HSE06 predicts that a near-interface V_Ga at Al2O3/In0.5Ga0.5As(110) (1.0 Å deep in In0.5Ga0.5As, measured from interface 1 (upper (110) face of In0.5Ga0.5As against Al2O3), 3 As + 1 O neighbours) (remark: one site in one model; this method missed its lab check) has an isotropic As-75 hyperfine coupling of the atom with the most spin (charge state 0) of 59.6 MHz.